We ran r2SCAN-L on La2PtAl3 (space group R-3m) (under an applied pressure of 1 GPa) (remark: doubtful: the cell isn't fully relaxed) and found that its N(E) within ~0.2 eV of E_F is 0.525 states/eV per atom.